rubidium barium cobalt hydride (RbBaCoH6) (space group F-43m, No. 216) | r²SCAN | DOS effective mass md* of the conduction band 3.0 m_e | effective density of states at the conduction band edge at 300 K 1.3e+20 cm⁻³ | energy separation to the next conduction band 1.72 eV | mh* 39 m_e | hole DOS mass mdh 42 m_e | valence band effective density of states Nv at 300 K 6.9e+21 cm⁻³